First-principles data

compound, symmetry, theory, remark, ΔE_mix vs. P21/c In2Si2O7 and P21/c In2Ge2O7 [meV atom⁻¹]
monoclinic In2SiGeO7, P21, HSE06, doubtful: the cell and its end members may not have kept one structure, 5.085
triclinic In4SiGe3O14, P1, optB88-vdW, doubtful: it includes the strain energy of another functional's geometry, 3.943
In4Si3GeO14, P1, optB88-vdW, doubtful: it includes the strain energy of another functional's geometry, 4.147